DFT results

## orthorhombic barium disilicide
diffusion Monte Carlo on cohesion (with LDA's fixed nodes) results
E_coh (DMC): 4.07 eV atom⁻¹

## Ni4Mn3Mg (P4/mmm)
r2SCAN results
magnetic moment: 1.84 μB per atom